Relaxed structures from a DFT study of Mg on In's site at the In core of the 90° Shockley partial in InP (F-43m)

They can include metastable forms and reference structures, such as a clean host or a free molecule. Learned potentials proposed many of the starting structures, and made any amorphous part.

The defect in the dipole's cell (In287MgP288, charge +1), relaxed in r2SCAN:
576
Lattice="20.4103 -20.5032 0.021 22.9027 20.5032 -0.0398 0 0 16.707" pbc="T T T"
P 11.418 -10.674 0.017
P 21.135 -7.263 0.007
P 28.302 -7.259 0.006
In 8.952 -6.387 0.009
In 23.544 -6.398 0.004
In 30.701 -6.423 0.028
P 30.779 -3.858 0.013
P 37.697 -3.923 -0.003
P 8.86 -3.829 0.005
P 23.689 -3.836 0.002
In 18.924 -2.984 0.001
In 26.096 -2.958 -0.006
In 8.166 0.47 0.035
P 36.884 2.937 -0.014
P 22.065 2.99 -0.007
P 15.013 3.118 0.008
In 10.287 3.948 0.006
In 17.391 3.914 0.012
In 24.484 3.866 -0.011
P 24.597 6.421 -0.005
P 31.884 6.356 0.036
P 17.446 6.455 0.015
In 34.308 7.245 -0.012
In 12.663 7.278 -0.004
In 19.839 7.292 0.002
In 27.019 7.264 -0.001
P 12.651 9.813 -0.004
P 19.846 9.841 0.006
P 27.053 9.826 -0.009
In 15.048 10.642 0.04
In 22.242 10.7 -0.009
In 29.473 10.678 0.002
P 29.441 13.243 -0.022
P 22.19 13.258 -0.018
In 17.395 14.034 -0.003
In 24.595 14.109 -0.027
In 31.866 3.777 0.111
P 15.008 13.188 0.092
In 14.54 0.609 0.223
In 33.183 -3.081 0.289
P 33.933 -0.611 0.9
In 12.074 0.607 1.565
P 36.008 -0.624 1.737
In 12.675 -6.321 2.038
P 12.766 -3.74 1.953
P 30.044 -0.495 2.009
In 25.375 0.447 1.994
In 40.867 0.45 2.016
In 6.744 3.92 2.043
In 9.058 7.309 2.05
P 20.845 16.648 2.05
In 23.233 17.516 2.037
P 22.87 20.065 2.002
P 17.635 -17.505 2.077
In 20.047 -16.648 2.077
P 19.917 -14.094 2.084
P 27.081 -14.042 2.069
In 15.032 -13.268 2.092
In 22.323 -13.242 2.082
P 15.036 -10.687 2.09
P 22.286 -10.684 2.087
P 29.447 -10.659 2.087
In 31.859 -9.883 2.098
In 10.215 -9.776 2.111
In 17.463 -9.824 2.093
In 24.683 -9.817 2.089
P 17.513 -7.254 2.1
P 24.717 -7.262 2.091
P 31.845 -7.347 2.099
P 10.233 -7.188 2.096
In 19.941 -6.404 2.095
In 27.117 -6.416 2.089
P 27.222 -3.859 2.081
P 5.229 -3.818 2.095
P 20.091 -3.841 2.102
In 36.516 -3.136 2.099
In 22.517 -2.966 2.085
In 29.618 -3.035 2.098
In 7.651 -2.922 2.125
In 15.287 -2.932 2.068
P 15.901 -0.438 2.128
P 22.929 -0.424 2.06
In 4.784 0.434 2.105
In 18.277 0.431 2.115
P 4.394 2.979 2.061
P 18.512 2.987 2.096
P 25.703 2.993 2.065
P 11.441 3.052 2.055
In 35.548 3.718 2.074
In 28.16 3.823 2.073
In 20.905 3.86 2.091
In 13.802 3.964 2.071
P 35.511 6.315 2.063
P 21.007 6.415 2.091
P 28.242 6.39 2.08
P 13.848 6.493 2.098
In 30.676 7.234 2.128
In 16.255 7.278 2.104
In 23.408 7.284 2.087
P 16.25 9.821 2.122
P 23.439 9.842 2.082
P 30.705 9.816 2.091
In 18.642 10.672 2.096
In 25.85 10.698 2.079
P 18.59 13.223 2.094
P 25.815 13.26 2.066
In 20.977 14.092 2.072
In 28.231 14.124 2.07
In 34.226 -6.528 2.226
P 7.24 -0.379 2.221
P 33.035 2.883 2.248
P 34.166 -3.991 2.411
In 32.349 0.417 2.65
P 12.351 -0.442 3.902
P 39.575 -0.434 4.034
In 28.82 0.429 4.042
In 37.092 0.429 3.982
In 11.636 -2.905 4.1
P 3.531 -0.451 4.135
P 26.431 -0.437 4.136
In 1.129 0.435 4.126
P 14.932 2.978 4.136
P 36.857 2.972 4.142
P 7.879 3.119 4.138
In 39.297 3.841 4.12
In 10.262 3.966 4.138
P 10.258 6.502 4.132
P 24.439 16.648 4.131
In 19.642 17.53 4.125
P 21.229 -17.517 4.17
In 23.625 -16.656 4.173
P 16.279 -14.102 4.175
P 23.506 -14.103 4.174
In 18.7 -13.246 4.172
In 25.895 -13.238 4.175
P 11.423 -10.688 4.189
P 18.676 -10.684 4.176
P 25.851 -10.689 4.178
In 28.245 -9.856 4.178
In 13.836 -9.777 4.173
In 21.091 -9.83 4.176
P 21.136 -7.27 4.179
P 28.246 -7.317 4.181
P 13.863 -7.191 4.16
In 30.658 -6.583 4.193
In 16.311 -6.368 4.187
In 23.541 -6.401 4.178
In 9.029 -6.251 4.185
P 30.638 -4.061 4.171
P 37.706 -3.898 4.2
P 16.43 -3.802 4.201
P 23.678 -3.843 4.174
P 9.065 -3.641 4.183
In 3.938 -2.993 4.17
In 18.898 -2.966 4.188
In 26.084 -2.984 4.168
P 19.35 -0.433 4.247
In 14.738 0.408 4.221
In 21.783 0.439 4.184
P 29.353 2.946 4.184
P 22.086 2.989 4.173
In 17.32 3.841 4.175
In 24.504 3.858 4.159
P 31.88 6.347 4.24
P 17.412 6.397 4.189
P 24.616 6.42 4.167
In 34.311 7.228 4.158
In 12.656 7.306 4.182
In 19.808 7.256 4.178
In 27.035 7.279 4.165
P 12.643 9.842 4.182
P 19.83 9.811 4.18
P 27.08 9.847 4.162
In 15.053 10.626 4.217
In 22.226 10.68 4.17
In 29.502 10.725 4.17
P 22.176 13.237 4.16
P 29.509 13.308 4.151
In 17.397 14.05 4.188
In 24.578 14.093 4.151
In 8.367 0.603 4.335
In 31.849 3.768 4.331
P 15.028 13.164 4.267
In 32.925 -3.118 4.491
P 32.249 -0.631 5.129
In 10.837 0.599 5.643
P 30.169 -0.627 5.952
P 36.129 -0.498 6.13
In 40.813 0.435 6.131
P 5.2 -3.852 6.248
In 29.579 -3.121 6.244
In 7.607 -2.929 6.239
P 6.978 -0.441 6.221
P 4.38 2.982 6.244
P 11.436 3.042 6.184
In 13.823 3.869 6.231
In 28.125 3.852 6.246
P 13.837 6.422 6.248
P 35.56 6.401 6.249
In 9.058 7.298 6.228
In 25.845 10.679 6.249
P 25.802 13.239 6.237
In 20.971 14.094 6.245
In 28.216 14.097 6.232
P 20.832 16.652 6.218
In 23.219 17.52 6.215
P 22.839 20.069 6.163
P 17.605 -17.515 6.254
In 20.023 -16.658 6.259
P 19.904 -14.101 6.265
P 27.08 -14.058 6.273
In 15.074 -13.223 6.266
In 22.312 -13.249 6.266
P 15.052 -10.654 6.261
P 22.277 -10.691 6.269
P 29.448 -10.664 6.267
In 31.853 -9.863 6.295
In 10.217 -9.78 6.274
In 17.479 -9.814 6.265
In 24.674 -9.826 6.266
P 17.525 -7.252 6.264
P 24.704 -7.272 6.27
P 31.844 -7.326 6.304
P 10.232 -7.193 6.267
In 19.95 -6.404 6.269
In 27.106 -6.445 6.274
In 12.667 -6.31 6.268
P 27.186 -3.892 6.268
P 20.097 -3.846 6.268
P 12.737 -3.723 6.281
In 22.521 -2.974 6.267
In 36.509 -3.045 6.273
In 15.241 -2.92 6.31
P 22.931 -0.434 6.279
In 4.613 0.425 6.256
In 18.12 0.435 6.326
In 25.343 0.46 6.255
P 18.485 2.978 6.266
P 25.683 3.003 6.26
In 20.892 3.844 6.257
In 35.643 3.842 6.273
In 6.747 3.898 6.251
P 21 6.403 6.263
P 28.231 6.411 6.262
In 16.233 7.255 6.277
In 23.404 7.268 6.254
In 30.663 7.259 6.303
P 16.242 9.802 6.302
P 23.434 9.827 6.255
P 30.701 9.832 6.265
In 18.636 10.653 6.268
P 18.592 13.203 6.266
In 34.237 -6.52 6.37
P 15.658 -0.383 6.444
P 33.222 2.94 6.429
P 34.192 -3.978 6.486
In 33.848 0.465 6.819
P 10.542 -0.44 8.009
In 29.121 0.436 8.195
In 37.366 0.404 8.166
P 21.226 -17.519 8.347
P 13.885 -7.22 8.342
P 8.851 -3.832 8.334
In 3.953 -2.995 8.341
In 26.096 -2.958 8.35
In 11.259 -2.905 8.26
P 39.755 -0.451 8.273
P 26.632 -0.431 8.267
In 1.085 0.428 8.325
In 8.146 0.406 8.291
P 36.883 2.936 8.342
P 7.931 2.982 8.307
P 29.389 2.976 8.313
P 14.999 3.105 8.344
In 10.274 3.923 8.255
In 24.482 3.863 8.347
In 39.297 3.853 8.319
P 10.252 6.462 8.305
In 34.309 7.245 8.341
In 12.654 7.265 8.328
P 12.648 9.804 8.344
P 27.051 9.82 8.344
In 22.235 10.691 8.343
P 22.179 13.247 8.334
P 29.438 13.235 8.329
In 17.393 14.031 8.35
In 24.582 14.096 8.324
P 24.446 16.652 8.303
In 19.642 17.496 8.316
In 23.625 -16.658 8.357
P 16.283 -14.092 8.358
P 23.514 -14.1 8.354
In 18.703 -13.238 8.358
In 25.896 -13.202 8.352
P 11.418 -10.674 8.37
P 18.675 -10.676 8.358
P 25.874 -10.653 8.355
In 13.839 -9.795 8.356
In 21.09 -9.824 8.358
In 28.276 -9.817 8.358
P 21.135 -7.263 8.361
P 28.302 -7.263 8.363
In 8.949 -6.386 8.352
In 16.329 -6.397 8.358
In 23.543 -6.397 8.36
In 30.7 -6.424 8.381
P 30.78 -3.859 8.366
P 37.695 -3.925 8.35
P 16.471 -3.84 8.362
P 23.689 -3.836 8.357
In 18.919 -2.987 8.364
P 3.497 -0.459 8.355
P 19.325 -0.448 8.383
In 21.74 0.441 8.35
P 22.061 2.988 8.354
In 17.378 3.903 8.355
P 17.439 6.445 8.364
P 24.595 6.417 8.35
P 31.884 6.356 8.389
In 19.832 7.283 8.353
In 27.017 7.26 8.353
P 19.839 9.833 8.359
In 15.043 10.637 8.389
In 29.471 10.673 8.355
P 15.006 13.184 8.444
In 31.867 3.777 8.464
In 33.184 -3.082 8.643
In 14.546 0.596 8.567
P 33.935 -0.612 9.253
In 12.012 0.66 9.754
P 36.009 -0.625 10.092
P 12.72 -3.684 10.312
P 11.441 3.088 10.339
P 17.633 -17.507 10.436
In 20.044 -16.65 10.441
P 19.917 -14.096 10.442
P 27.089 -14.069 10.422
In 15.031 -13.268 10.447
In 22.323 -13.244 10.443
P 15.036 -10.687 10.445
P 22.287 -10.686 10.443
P 29.451 -10.683 10.441
In 31.858 -9.889 10.447
In 17.463 -9.826 10.449
In 24.684 -9.819 10.445
P 24.719 -7.265 10.444
P 10.228 -7.185 10.443
In 27.118 -6.419 10.445
In 12.659 -6.281 10.395
P 5.199 -3.85 10.441
P 27.224 -3.861 10.435
In 7.614 -2.96 10.436
In 22.518 -2.969 10.441
In 15.257 -2.945 10.428
P 30.047 -0.496 10.362
P 7.165 -0.447 10.433
P 22.932 -0.428 10.423
In 4.74 0.406 10.402
In 25.377 0.446 10.351
In 40.86 0.448 10.387
P 4.417 2.966 10.41
P 25.703 2.992 10.421
In 35.548 3.718 10.429
In 28.16 3.822 10.427
In 6.786 3.886 10.395
In 20.887 3.851 10.446
In 13.803 3.982 10.398
P 35.51 6.315 10.418
P 20.997 6.407 10.444
P 28.241 6.389 10.435
P 13.846 6.505 10.438
In 9.068 7.278 10.4
In 23.399 7.274 10.44
P 23.43 9.832 10.435
P 30.705 9.815 10.444
In 18.64 10.671 10.449
In 25.841 10.684 10.431
P 18.588 13.221 10.448
P 25.8 13.243 10.417
In 20.974 14.089 10.427
In 28.215 14.098 10.419
P 20.842 16.645 10.406
In 23.229 17.512 10.394
P 22.859 20.061 10.392
In 10.215 -9.773 10.461
P 31.844 -7.353 10.451
P 17.514 -7.258 10.457
In 19.942 -6.407 10.452
P 20.092 -3.846 10.46
In 36.516 -3.138 10.454
In 29.62 -3.036 10.451
P 15.824 -0.443 10.527
In 18.221 0.428 10.497
P 18.487 2.98 10.45
In 30.676 7.233 10.482
In 16.254 7.28 10.452
P 16.248 9.822 10.473
In 34.225 -6.532 10.579
P 33.035 2.883 10.602
P 34.166 -3.994 10.764
In 32.351 0.416 11.003
P 12.024 -0.337 12.277
In 37.091 0.428 12.34
P 39.573 -0.436 12.402
In 28.824 0.428 12.394
In 10.299 3.926 12.44
P 21.247 -17.522 12.524
In 23.649 -16.671 12.523
P 16.279 -14.104 12.528
P 23.515 -14.115 12.528
In 18.7 -13.248 12.528
In 25.904 -13.247 12.522
P 11.42 -10.684 12.542
P 18.677 -10.688 12.53
P 25.855 -10.697 12.53
In 28.25 -9.867 12.529
In 13.831 -9.77 12.522
In 21.091 -9.833 12.53
P 21.138 -7.274 12.533
P 28.248 -7.327 12.534
P 13.857 -7.181 12.503
In 30.659 -6.587 12.545
In 16.309 -6.37 12.542
In 23.542 -6.403 12.53
In 9.018 -6.268 12.532
P 30.639 -4.065 12.524
P 23.682 -3.847 12.527
P 9.025 -3.666 12.518
In 3.946 -2.994 12.522
In 18.893 -2.971 12.541
In 26.087 -2.985 12.52
In 11.562 -2.882 12.465
P 3.583 -0.446 12.511
P 26.438 -0.439 12.488
In 1.167 0.432 12.498
In 21.771 0.437 12.538
Mg 7.965 0.626 12.481
P 29.354 2.946 12.538
P 14.891 2.992 12.488
P 22.076 2.986 12.526
P 36.856 2.971 12.497
P 7.942 3.076 12.494
In 17.302 3.835 12.529
In 39.296 3.839 12.477
In 24.497 3.855 12.512
P 17.402 6.393 12.541
P 24.611 6.416 12.52
P 10.271 6.468 12.491
In 34.31 7.231 12.512
In 12.657 7.309 12.527
In 19.801 7.252 12.531
In 27.031 7.274 12.519
P 12.642 9.843 12.534
P 19.827 9.808 12.533
P 27.075 9.842 12.515
In 22.224 10.678 12.524
In 29.498 10.718 12.524
P 22.176 13.236 12.514
P 29.5 13.298 12.503
In 17.397 14.05 12.542
In 24.579 14.092 12.504
P 24.445 16.648 12.486
In 19.643 17.528 12.482
P 37.707 -3.899 12.556
P 16.423 -3.804 12.553
P 19.333 -0.435 12.604
In 14.57 0.433 12.554
P 31.879 6.348 12.594
In 15.053 10.626 12.569
P 15.028 13.163 12.621
In 31.85 3.769 12.684
In 32.925 -3.12 12.844
P 32.25 -0.632 13.482
P 30.17 -0.629 14.305
P 36.124 -0.499 14.484
In 40.831 0.436 14.49
In 11.369 0.653 14.486
P 22.865 20.073 14.528
P 17.613 -17.515 14.606
In 20.033 -16.662 14.608
P 19.908 -14.104 14.617
P 27.092 -14.059 14.623
In 22.317 -13.253 14.614
In 15.073 -13.224 14.616
P 15.052 -10.656 14.606
P 22.279 -10.694 14.621
P 29.454 -10.674 14.619
In 31.855 -9.864 14.649
In 10.216 -9.779 14.629
In 17.479 -9.817 14.617
In 24.675 -9.827 14.615
P 17.528 -7.256 14.614
P 24.705 -7.274 14.621
P 10.226 -7.19 14.621
In 19.952 -6.407 14.619
In 27.106 -6.446 14.624
In 12.663 -6.312 14.613
P 20.101 -3.851 14.616
P 27.187 -3.893 14.62
P 5.216 -3.839 14.605
P 12.727 -3.716 14.612
In 29.58 -3.122 14.596
In 22.524 -2.977 14.617
In 36.508 -3.045 14.627
In 7.632 -2.941 14.603
P 7.206 -0.416 14.59
P 22.939 -0.438 14.62
In 4.769 0.412 14.598
In 25.348 0.46 14.603
P 4.426 2.969 14.591
P 18.471 2.979 14.618
P 25.684 3.003 14.611
P 11.447 3.145 14.588
In 20.883 3.843 14.609
In 35.641 3.842 14.627
In 6.788 3.9 14.584
In 13.876 3.925 14.61
In 28.126 3.853 14.599
P 20.997 6.403 14.617
P 28.231 6.412 14.615
P 35.559 6.402 14.602
P 13.842 6.462 14.608
In 9.07 7.286 14.581
In 16.247 7.27 14.634
In 23.403 7.269 14.607
P 23.435 9.83 14.609
P 30.7 9.833 14.619
In 18.642 10.659 14.622
In 25.847 10.684 14.603
P 18.597 13.209 14.62
P 25.809 13.246 14.591
In 20.977 14.099 14.599
In 28.224 14.105 14.586
P 20.842 16.657 14.573
In 23.231 17.523 14.57
P 31.845 -7.326 14.658
In 34.237 -6.521 14.725
In 15.235 -2.912 14.657
In 18.073 0.438 14.662
In 30.663 7.259 14.658
P 16.247 9.813 14.657
P 34.191 -3.978 14.84
P 15.584 -0.361 14.757
P 33.22 2.94 14.783
In 33.845 0.466 15.173
In 29.121 0.436 16.547
In 37.365 0.405 16.516
In 11.293 -2.986 16.64
P 10.549 -0.495 16.556
P 39.752 -0.451 16.619
P 26.632 -0.431 16.618
P 21.241 -17.52 16.694
In 23.64 -16.662 16.69
P 16.283 -14.091 16.708
P 23.519 -14.102 16.701
In 18.704 -13.238 16.707
In 25.897 -13.195 16.695
P 18.675 -10.677 16.71
P 25.874 -10.648 16.704
In 13.842 -9.804 16.702
In 21.09 -9.825 16.709
In 28.276 -9.812 16.703
P 13.89 -7.231 16.679
In 16.33 -6.395 16.704
P 16.476 -3.837 16.699
In 3.977 -2.978 16.7
P 3.605 -0.43 16.703
P 19.334 -0.446 16.693
In 1.158 0.43 16.667
In 21.747 0.443 16.683
P 7.938 3.025 16.683
P 29.388 2.976 16.665
In 39.299 3.853 16.668
P 10.258 6.48 16.676
P 24.468 16.667 16.658
In 19.644 17.497 16.668
